DFT results

DFT (PBEsol) run on WCu2 in P6/mmm, at the lattice parameters of TiCu2 (remark: doubtful) finished: average Fermi velocity = 2.752 10⁵ m/s, direction-averaged ωp = 4.858 eV, Drude ħω_p (c-axis component) = 6.041 eV
HISS run on AlPt in P4/mmm (remark: doubtful) finished: average Fermi velocity = 11.83 10⁵ m/s
HISS run on MgScRhSn in F-43m (remark: doubtful) finished: average Fermi velocity = 8.205 10⁵ m/s
rSCAN run on AuSnSb in F-43m finished: average Fermi velocity = 6.489 10⁵ m/s
hybrid DFT (HSE06) run on InAl2 in R-3m (remark: doubtful) finished: average Fermi velocity = 11.69 10⁵ m/s
WC+SOC run on L1₂-ordered Pt3Ag, uniaxial strain ε = +1% along [110] finished: average Fermi velocity = 3.596 10⁵ m/s
r2SCAN+SOC run on SrPdCu2 in R-3m, at the lattice parameters of SrAgCu2 finished: average Fermi velocity = 6.796 10⁵ m/s
DFT (r2SCAN) run on Sc2RhZn in P4/mmm (remark: doubtful) finished: average Fermi velocity = 3.936 10⁵ m/s, direction-averaged ωp = 4.946 eV, basal-plane Drude plasma energy ħω_p = 4.872 eV
OFR2 run on NiCuAl2 in R3m (remark: doubtful) finished: average Fermi velocity = 5.891 10⁵ m/s
HSE12 run on CV2 in P-3m1, +3% uniaxial strain along [0001] (remark: doubtful) finished: average Fermi velocity = 2.754 10⁵ m/s
hybrid DFT (HSE06) run on Sc2RuPd in P4/mmm (remark: doubtful) finished: average Fermi velocity = 7.027 10⁵ m/s
rSCAN run on Hf2TiRh in P4/mmm (remark: doubtful) finished: average Fermi velocity = 2.738 10⁵ m/s
DFT (PBEsol) run on Hf2PdIr in Fm-3m, on the lattice of Hf2MnIr (remark: doubtful) finished: average Fermi velocity = 5.569 10⁵ m/s
hybrid DFT (HSE06) run on HfAu2In in Fm-3m (remark: doubtful) finished: average Fermi velocity = 9.718 10⁵ m/s
hybrid DFT (HSE06) run on MgMoRh2 in P4/mmm (remark: doubtful) finished: average Fermi velocity = 7.323 10⁵ m/s
hybrid DFT (HSE06) run on La3Sn in Pm-3m (remark: doubtful) finished: average Fermi velocity = 3.777 10⁵ m/s
DFT (PBEsol) run on TiCoPtAl in I-4m2 finished: average Fermi velocity = 2.349 10⁵ m/s, isotropic shear modulus μ (Hill approximation) = 77.60 GPa, modulus of elasticity (Hill average) = 206.8 GPa, elastic stiffness constant C11 = 255.4 GPa, elastic stiffness constant C12 = 178.2 GPa, elastic stiffness constant C13 = 172.1 GPa
SOGGA run on W2MoPt in P4/mmm (remark: doubtful) finished: average Fermi velocity = 5.990 10⁵ m/s
DFT (LDA) run on MoGeO2 in R-3m, ε = -3% along [11-20], all other strain components zero finished: average Fermi velocity = 6.328 10⁵ m/s
vdW-DF run on Sc2TeS in R3m, (11-20) biaxial strain, ε = +1% finished: average Fermi velocity = 2.409 10⁵ m/s, strain energy per atom = 2.079 meV atom⁻¹, average in-plane stress (tensile positive) = 1.455 GPa
DFT (PBEsol) run on PtRh in Pmmn (remark: doubtful) finished: average Fermi velocity = 3.323 10⁵ m/s
SG4 run on AgGa3 in P4/mmm (remark: doubtful) finished: average Fermi velocity = 10.22 10⁵ m/s
DFT (r2SCAN) run on Y2NiGa in P4/mmm (remark: doubtful) finished: average Fermi velocity = 4.170 10⁵ m/s
r2SCAN-L run on WZn in P21/m (remark: doubtful) finished: average Fermi velocity = 4.910 10⁵ m/s